Computed values

(1 0 0) Cs2HfCl4Br2 surface [C2/m], 19.1 Å thick layer; PBEsol; ionization potential 6.10 eV
(1 0 0) Ba2Cu2O3 surface [C2/m], 12.9 Å thick layer; r2SCAN+D4; ionization potential 3.46 eV
Nb2W2O11 [R-3m], nanosheet, 1L; rVV10; ionization potential 8.99 eV
Sr3BeN2O [P4/mmm], (110) surface, 10.6 Å film; HSE06; ionization potential 3.27 eV